SevenNet-l3i5 (machine-learned potential) predicts that VMoN2 [P-3m1] (+2% uniaxial strain along [0001]) has an elastic strain energy of 8.368 meV/atom and a uniaxial stress (tension positive) of 14.00 GPa.